DFT results

formula, space group, functional, formation energy from the elements [eV per atom]
Ce1 Li1 Si2, Pnma, r2SCAN, -0.63